DFT results

Compound, Space group, Method, Remark, Modulus of rigidity (Hill average) [GPa], E_Hill [GPa]
BiCd3As, Cmme, PET-MAD-S 1.6 (machine-learned potential), doubtful: it relaxed to a cell whose proportions differ from the given one's by over 8%, 10.03, 27.67